Calculated properties

Compound; Space group; System; Functional; Remark; Change in the relaxed work of separation per Sb atom (its segregation energy from the crystal to the new surface, negative if it embrittles) [eV]; Relative change in the relaxed work of separation (from the pure crystal's) [%]; Relaxed work of separation (both faces together) [J/m²]
CoSi2; Fm-3m; decohesion at a (111) layer of antimony atoms substituting for silicon, CaF2-type structure, Sb areal density 2.05 nm⁻² or 1 per 4 in-plane primitive cells, neutral supercell, cut between layers spaced 1.53 Å, Si outermost on both faces; r2SCAN meta-GGA; not checked against measurements; -2.34; -22.8; 2.59